alpha-cristobalite SiO₂ (101) surface carrying 4.9 × 10¹⁴ single silanols/cm², band of the Si-O stretch of OH bonded to Si (mixed with the bend of OH bonded to Si; motion of the slab's own bonds; the higher in wavenumber of 2 such; 4 modes per cell), cell covering 1.6 square nanometres by PBEsol (remark: such values missed their lab check in r2SCAN+rVV10) => intensity-weighted mean harmonic frequency 947 cm^-1
m-ZrO₂, Pt incorporated on the Zr sublattice, charge +1, spin 1/2, about C1 symmetry, nucleus: O with 3 Zr at 2.03 to 2.18 Å, 3.01 Å from the atom with the most spin by HSE06 => a_iso(¹⁷O) -2.38 MHz, anisotropic ¹⁷O hyperfine coupling constant b (A∥ = a + 2b) -2.81 MHz, ¹⁷O nuclear quadrupole coupling e²Qq/h -0.91 MHz, quadrupolar asymmetry parameter ηQ 0.64, atomic spin population (Voronoi partitioning) 0.015 electrons, site-projected net spin of p character (PAW sphere) 0.014 electrons
the gas-phase protolysis Ru(Me-amd)2(CO)2 + N2H4 → Ru(Me-amd)(NH2NH)(CO)2 + HMe-amd, HMe-amd: N,N'-dimethylacetamidine, Me-amd: N,N'-dimethylacetamidinate by PBE0-D3(BJ)//ωB97X-D3(BJ) (remark: the same calculation in ωB97M-V missed its lab check on transition metals' reaction enthalpies) => ΔrH(298 K) 52.6 kJ/mol
reactant complex of the gas-phase protolysis Ir(acac)(cod) + (CH3)2NNH2 → Ir(CH3N(CH3)NH)(cod) + Hacac, singlet; Hacac: acetylacetone (enol), acac: acetylacetonate, cod: 1,5-cyclooctadiene by ωB97X-D3(BJ) => d(H–O) for the bond formed by the reaction 2.15 Å, Mayer bond order for the hydrogen–oxygen bond established in the course of the reaction 0.02